HSE06 on r²SCAN geometries predicts that an O atom (bonded to 2 In and 1 Ga; 2.74 Å from the defect) at an O vacancy with one H 3.5 Å away (charge -1; as H on metal; the missing O was bonded to 1 In, 1 Ga and 1 Zn; the metals nearest to the vacant site are Zn at 1.7 Å, In at 1.9 Å, In at 2.4 Å, Zn at 3.3 Å and In at 3.4 Å) in a-InGaZnO (In:Ga:Zn = 2:1:2) (remark: such values missed their lab check; a learned potential made the glass; it may ionize in a larger cell; metals trap two of the electrons, and in HSE06 such forms are almost never as stable as charge +1) has a quadrupole coupling C_Q of ¹⁷O of 5.37 MHz.
r²SCAN on HSE06 geometries gives the complex formed by Ge on the Zr site and an O self-interstitial in monoclinic ZrO2 (space group P2_1/c) (charge +1, spin 1/2, about C1 symmetry, nucleus: O with 1 O at 1.32 Å and 2 Zr at 2.21 to 2.84 Å, part of the defect and with the most spin) a net spin on the atom (in its Voronoi cell) of 0.430 electrons.
HSE06 predicts that Nb on the Li site in LiNbO3-type LiTaO3 has an emission width at 300 K (hole capture at charge +3) of 0.75 eV.
PBEsol ΔSCF on r²SCAN+rVV10 geometries gives an N atom (in C2H7NSSb; bonded to 2 C and Sb; accepting an H bond from O) of the adsorbed product of the step O-Sb(NMe2)2* + H2S → O-Sb(NMe2)(SH)* + HNMe2 (earlier: Sb(NMe2)3 binds at O-H and loses NMe2 as HNMe2) on α-cristobalite SiO2(101) with 4.9 single silanols per nm² (coverage 0.61 per nm²) (remark: its lab check passed, but had no case like this; the product may have lower forms; less sure, as electrons probably drifted into a level that the hole pulls down) a core-level N 1s binding energy (from the vacuum level of the adsorbate-free surface, calibrated to one measured line) of 404.53 eV.
LC-ωPBE-D3(BJ)/SMD//B3LYP-D4 gives the OH⁻/N(CH3)4⁺ etching of the Ge-H bond of the Ge(SiH3)3-H cluster (model for SiGe) in water (1 M pre-complexed etchant, +3 explicit H2O, associative route, alternative to the lowest route found) (remark: this method missed its lab check; rough, as a constrained structure stands in for a saddle; ωB97M-V's barriers for Ge and SiGe are far above those from measured etch rates) a Gibbs energy barrier at 25 °C (largest rise from the reactants or any minimum reached first) of 129.3 kJ/mol.
binary-encounter-Bethe (BEB) theory on G0W0 levels//ωB97X-D3(BJ) gives gaseous Al(SH)3 (name: tris(sulfanyl)aluminium) (remark: not checked against measurements) an electron-impact ionization rate coefficient (Maxwellian electrons, kT = 2 eV) of 5.1e-16 m³/s, an electron-impact ionization rate coefficient (Maxwellian electrons, kT = 3 eV) of 4.2e-15 m³/s, an electron-impact ionization rate coefficient (Maxwellian electrons, kT = 5 eV) of 2.6e-14 m³/s and an electron-impact ionization rate coefficient (Maxwellian electrons, kT = 10 eV) of 1.3e-13 m³/s.
HSE06 on r²SCAN geometries predicts that an O atom (bonded to 2 In and 1 Ga; 2.75 Å from the defect) at interstitial H (charge -1; as a hydroxyl; nearest metals In at 2.6 Å, In at 2.6 Å, Ga at 2.8 Å, Ga at 2.9 Å and In at 2.9 Å) in amorphous In-Ga oxide (In:Ga = 2:1) (remark: such values missed their lab check; a learned potential made the glass; it may ionize in a larger cell; metals trap two of the electrons, and in HSE06 such forms are almost never as stable as charge +1; includes a lasting rearrangement of the glass) has a quadrupole coupling C_Q of ¹⁷O of 5.20 MHz.
r2SCAN gives wurtzite-structure AlN containing 12.5 at.% lithium and 25 at.% hafnium relative to total cations (fully relaxed, one Al30Hf12Li6N48 SQS, uniform switching through the layered hexagonal (P6_3/mmc) structure) (remark: the same calculation in r2SCAN+rVV10 missed its lab check; real films switch at far lower fields) an intrinsic coercive field from the path's steepest slope (forward) of 6.3 MV/cm and an intrinsic coercive field from the path's steepest slope (backward) of 8.0 MV/cm.
r²SCAN ΔSCF on HSE06 geometries gives an N atom (bonded to 3 Si at 1.74 to 1.85 Å; 3.0 Å from the defect's centre; 2.0 Å into the amorphous Si4O5N2 from the interface) at an N vacancy (charge +1; 1.6 Å into the amorphous Si4O5N2 from the interface) in a stack of Si4O5N2 on Si(001) (remark: atoms' shifts narrowly missed their lab check; one small model of the interface) a core-level N 1s binding-energy shift (relative to the same atom without the defect) of 0.21 eV.
DD-PBE0 on HSE06 geometries gives the complex formed by a substitutional Bi atom and a monovacancy in diamond cubic Si (charge -1, spin 1, about C3v symmetry, nucleus: Si with 4 Si at 2.36 to 2.37 Å, 2.36 Å from the atom with the most spin, mean of 6 alike) (remark: the isotropic part lacks core polarization) an isotropic ²⁹Si hyperfine coupling a of -4.74 MHz and an axial ²⁹Si hyperfine coupling b (A∥ = a + 2b) of -1.95 MHz.
BEEF-vdW on rev-vdW-DF2 geometries gives an ordered monolayer of the phosphonic acid C2H7O3P (R-PO(OH)2 → RPO3H* + ½ H2, R = ethyl) on Pt(111) (clean surface) (grafting density 3.75 molecules/nm², 1 per simulation cell) (remark: not checked against measurements) a reaction energy per molecule (from the uncoated surface and the gas, negative if favourable) of -0.48 eV and a work function of the uncoated surface of 5.93 eV.
DD-PBE0 on HSE06 geometries predicts that the complex formed by Ag on the Zn site and an O monovacancy in B4 ZnO (charge +2, spin 1/2, about Cs symmetry, nucleus: Zn with 4 O at 1.96 to 2.01 Å, 3.28 Å from the atom with the most spin, mean of 2 alike) (remark: the isotropic part lacks core polarization) has an isotropic ⁶⁷Zn hyperfine coupling a of -5.30 MHz and an axial ⁶⁷Zn hyperfine coupling b (A∥ = a + 2b) of -0.50 MHz.
ωB97M-V/SMD//B3LYP-D4 with 12 explicit outer waters gives the aqueous equilibrium [Hf(OH)6]²⁻ + C4H6O5 ⇌ [Hf(C4H3O5)(OH)3]²⁻ + 3 H2O (ligand, in any protonation state: L-malate) (remark: not checked against measurements, and ωB97M-V/SMD's mean absolute error on binding constants is 2.5 log units; a structure keeps a stray imaginary mode) a log10 of the equilibrium constant at 25 °C of 13.8 and a standard Gibbs energy of reaction at 25 °C of -78.7 kJ/mol.
B3LYP-D4/C-PCM predicts that the second transition state in the aqueous cleavage of the Sc-O bond of Sc(OH)F(H2O)-OSc(OH)2(H2O) (a cluster model of Sc2O3) by HF (3 further explicit waters, etchant at 1 mol/L, a path on which the metal first binds the new group; at this point: Sc-O breaks) has a magnitude of the imaginary frequency of 73 cm-1.
HSE06 on r²SCAN geometries gives a Ga atom (bonded to 5 O; 3.94 Å from the defect) at interstitial H (charge -1; as H on metal; nearest metals In at 1.8 Å, In at 2.2 Å, In at 2.8 Å, Ga at 3.6 Å and In at 3.6 Å) in a-InGaZnO (In:Ga:Zn = 3:1:1) (remark: such values missed their lab check; a learned potential made the glass; the structure isn't a minimum in HSE06; usually not the lowest form at this charge; includes a lasting rearrangement of the glass) a quadrupole coupling C_Q of ⁷¹Ga of -33.6 MHz.
r²SCAN+rVV10 predicts that the band of the symmetric C-H stretch of CH3 bonded to Ga (2 modes per cell) at the reacting site after the step GaMe3 → GaMe2* + Me* on bare (0001)-oriented Ru (lateral cell size 1.0 nm²) (remark: the product may have lower forms) has a mean length of the stretching bonds of 1.094 Å and a Cartesian force constant between the bond's two atoms (along the bond) of 30.2 eV/Å².
HSE06 ΔSCF on r²SCAN+rVV10 geometries predicts that an N atom (bonded to 3 H, and to Ga of the surface) of intact adsorbed NH3 on bare In0.5Ga0.5As (110) substrate (coverage 0.69 × 10¹⁴ cm⁻²) (remark: not checked against measurements; the alloy is an ordered stand-in) has a core-level N 1s binding-energy shift (relative to N bonded to 3 H in gaseous NH3) of -0.17 eV.
r²SCAN+rVV10//rev-vdW-DF2 gives the reaction ZrCpCl2* → ZrCl2* + (Cp)* on Al-terminated D023-ZrAl3(110) (remark: this method puts whole depositions too far uphill) a reaction energy (each species adsorbed separately) of 0.90 eV.
HSE06 on r²SCAN geometries gives an H atom (of a hydroxyl; nearest O at 0.996 and 1.68 Å; its O has Ga at 1.93 Å (which has 4 O), In at 2.15 Å (5 O), In at 2.52 Å (6 O)) at an O vacancy holding two H (charge +2; as one H on metal and a hydroxyl; the missing O was bonded to 3 In and 1 Ga; nearest metals In at 2.1 Å, In at 2.2 Å, Ga at 2.4 Å, In at 2.4 Å and Ga at 3.7 Å) in a-InGaZnO (In:Ga:Zn = 3:2:1) (remark: such values missed their lab check, which had only other elements; a learned potential made the glass) a quadrupole coupling C_Q of ²H of 0.200 MHz and a field-gradient asymmetry η of 0.05.
ωB97M-V//ωB97X-D3(BJ) predicts that the reactant complex of the gas-phase ligand exchange Cu(hfac)(cod) + AlH3 → CuH(cod) + AlH2(hfac) (singlet; cod: 1,5-cyclooctadiene, hfac: hexafluoroacetylacetonate) (remark: not checked against measurements) has an enthalpy at 298 K relative to the separated reactants of -70.8 kJ/mol.
HSE06 gives the complex formed by Ca on the Y site and Zr on the Y site in cubic Y2O3 (space group Ia-3) (charge -1, spin 1/2, on the Y site with 6 O at a mean 2.28 Å and the Y site with 6 O at a mean 2.28 Å, about C1 symmetry, nucleus: Y with 6 O at 2.27 to 2.33 Å, 3.82 Å from the atom with the most spin) a net spin on the atom (in its Voronoi cell) of 0.101 electrons, a net s spin on the atom (in its PAW sphere) of 0.005 electrons, a net p spin on the atom (in its PAW sphere) of 0.010 electrons, a net d spin on the atom (in its PAW sphere) of 0.054 electrons and a net f spin on the atom (in its PAW sphere) of 0.002 electrons.
PBEsol predicts that the band of the free N-H stretch of hydrogen-bonded NH2 bonded to Hf and Si (one mode per cell) at the reacting site before the step N-HfCl2(NH2)* + NH3 → N-HfCl(NH2)2* + HCl (earlier: HfCl4 binds at N-H and loses Cl as HCl, then NH3 replaces the grafted group's Cl with NH2, releasing HCl) on NH2/NH-terminated β-Si3N4(0001) (6.0 NH2 nm⁻², 6.0 NH nm⁻²) (lateral cell size 1.5 nm²) (remark: such values missed their lab check in r2SCAN+rVV10) has a harmonic wavenumber of 3347 cm-1.
r2SCAN gives B on Si's site near the interface of pseudomorphic Si0.75Ge0.25 on Si(001) (in Si0.75Ge0.25, 2.1 Å from interface 1, bonded to 4 Si atoms) (remark: one site in one model; shallow levels aren't counted) a stable charge across the gap of Si0.75Ge0.25 of -1 e.
LAK on r²SCAN+rVV10 geometries predicts that 2H-MoTe2 (P63/mmc) with Ru on 4.17% of the Mo sites (5.4×10²⁰ cm⁻³) (bulk layered crystal, periodic array of neutral dopants, at the undoped r2SCAN+rVV10 lattice, site symmetry mm2, no spin-orbit coupling) (remark: not checked against measurements; another form is close in energy, and other methods may prefer it) has a shift of the valence band edge on doping (aligned at the host's cores) of -0.064 eV, a spectral weight kept by the valence band edge of 86 %, a share of the valence band edge on Ru of 2.7 %, a shift of the conduction band edge on doping (aligned at the host's cores) of 0.005 eV, a spectral weight kept by the conduction band edge of 72 % and a share of the conduction band edge on Ru of 4.1 %.
HSE06 predicts that the complex formed by Sc on the Mg site and Ti on the Mg site in rock-salt MgO (charge 0, spin 3/2, about C2v symmetry, nucleus: O with 6 Mg at 2.08 to 2.11 Å, 4.7 Å from the atom with the most spin, mean of 2 alike) has an isotropic ¹⁷O hyperfine coupling a of -0.54 MHz, an axial ¹⁷O hyperfine coupling b (A∥ = a + 2b) of -0.12 MHz, a quadrupole coupling eQVzz/h of ¹⁷O of 0.45 MHz, a field-gradient asymmetry η of 0.13 and a net spin on the atom (in its Voronoi cell) of 0.001 electrons.
r²SCAN on HSE06 geometries gives the complex formed by Hf on the In site and a Zn antisite on the Ga site in InGaZnO4 (space group P2/m) (Ga and Zn ordered in rows, charge +1, spin 1/2, on the In site with 6 O at a mean 2.19 Å, about Cs symmetry, nucleus: O with 1 Ga at 1.95 Å and 3 In at 2.18 to 2.25 Å, 2.69 Å from the atom with the most spin) a quadrupole coupling eQVzz/h of ¹⁷O of -1.35 MHz and a net spin on the atom (in its Voronoi cell) of 0.034 electrons.
r²SCAN on HSE06 geometries predicts that the complex formed by Be on the B site and Be on the B site in cubic BN (charge -1, spin 1/2, about C2v symmetry, nucleus: B with 4 N at 1.49 to 1.58 Å, 1.49 Å from the atom with the most spin, mean of 2 alike) has a quadrupole coupling eQVzz/h of ¹¹B of -0.71 MHz and a net spin on the atom (in its Voronoi cell) of -0.006 electrons.
harmonic transition-state theory on RPBE//rev-vdW-DF2 gives the reaction Ir(MeCp)(chd)* + O* → Ir(cyclo[CH2CHCHCHCHCH])(MeCp)* + OH* on Ir(111) (chd: 1,3-cyclohexadiene) (remark: an adsorbate's ring lies on the surface, and has nearly left its metal) a log10 of the backward rate constant in s⁻¹ (300 °C, per site at unit coverages) of 0.0.
RPBE at r²SCAN's lattice predicts that Ca on Al's site next to N on O's site in alpha-Al2O3 (space group R-3c) (charge 0, C1 symmetry, atom: the defect's N, with 1 O, 3 Al and 1 Ca as neighbours) has a single-atom (Einstein) wavenumber (stiffest axis, with all other atoms held) of 762 cm-1.
rev-vdW-DF2 gives CH2CC adsorbed on the Si/Ti termination of Ti5Si3(0001) (remark: the program warned about an electronic state) a shortest bond from adsorbate C to surface Ti of 1.96 Å, a shortest bond from adsorbate C to surface Si of 2.28 Å, a longest C-C bond length within the adsorbate of 1.40 Å and a longest C-H bond length within the adsorbate of 1.10 Å.
PBEsol predicts that vacancy-compensated Gd-doped Pca2₁ Hf0.5Zr0.5O2, Gd on 12.5% of cation sites and vacancies on 3.12% of O sites ((001) layer under equibiaxial strain of 0%, one Hf14Zr14Gd4O62 special quasi-random cell, domain-wall-free switching through Pbcm with oxygen displaced across the cation layers) (remark: the same calculation in r2SCAN+rVV10 missed its lab check; real films switch at far lower fields) has an intrinsic coercive field from the path's steepest slope (forward) of 20.7 MV/cm and an intrinsic coercive field from the path's steepest slope (backward) of 28.4 MV/cm.
B3LYP-D4/C-PCM gives the aqueous cleavage of the Ge-H bond of Ge(GeH3)3-H (a cluster model of germanium) by HF with H3O⁺ (extra explicit H2O: 3, etchant: 1 mol/L, preassociated, pathway: direct, no adduct) (remark: this method missed its lab check; ωB97M-V's barriers for Ge and SiGe are far above those from measured etch rates) a Gibbs energy rise at 25 °C (between the two points that set ωB97M-V's barrier) of 128.0 kJ/mol.